Crystal  Space group  Method  Result
LaAgPoS  R-3m  r2SCAN+rVV10  electrons per atom (filled shells, La 5d) 1.8; electrons per atom (filled shells, La 4f) 0.2; band centre from the valence band top (filled shells, La 4f) -1.85 eV; electrons per atom (filled shells, Ag 4d) 9.9; band centre from the valence band top (filled shells, Ag 4d) -3.86 eV; electrons per atom (filled shells, Po 6p) 4.7
Li2CeMoO4  I-4m2  r2SCAN+U  nearest neighbours (Mo–O) 2.13 Å; nearest neighbours (Li–O) 2.22 Å; nearest neighbours (Ce–O) 2.25 Å
Pd8ZnIn2  C2/m  r²SCAN  mean Bader basin volume (Pd) 16.4 Å³; mean Bader basin volume (Zn) 11.7 Å³; mean Bader basin volume (In) 14.8 Å³
ScNbPd2Sn2  Pmn21  r²SCAN  elastic constant (C44) 64.8 GPa; elastic constant (C55) 65.0 GPa; elastic constant (C66) 45.9 GPa
Sr8Bi5Cl  I-4  HSE06  theoretical band gap 0.90 eV
Nb2O3F3  R-3m  r²SCAN  states at the Fermi level per eV per atom of its element (Nb 4d) 1.13; states at the Fermi level per eV per atom of its element (O 2p) 0.038; states at the Fermi level per eV per atom of its element (F 2p) 0.028
C14H10N2  P2_1/c  r2SCAN+rVV10  electron density of states mass 8.7 m_e; effective density of conduction states at 300 K 6.4e+20 per cm³; distance to the next conduction band 0.00 eV; hole mass 6.2 m_e; hole density of states mass 10 m_e; effective density of valence states at 300 K 8.4e+20 per cm³
FeRhF  P2/m  r²SCAN  states at the Fermi level 0.51 per eV per atom